ligand exchange between YCl3 and SiH3N(CH3)2 to give Y(N(CH3)2)Cl2 and SiH3Cl in the gas phase
functional: collision-limit rate theory on ωB97M-V//ωB97X-D3(BJ)
remark: not checked against measurements; no saddle was found, and the real rate may be far lower; the pair may be trapped as a complex
upper limit to log10 of the reaction efficiency k/k_coll at 100 °C (high-pressure limit): -9.9
upper limit to log10 of the reaction efficiency k/k_coll at 200 °C (high-pressure limit): -7.9
upper limit to log10 of the reaction efficiency k/k_coll at 300 °C (high-pressure limit): -6.6
upper limit to log10 of the reaction efficiency k/k_coll at 400 °C (high-pressure limit): -5.8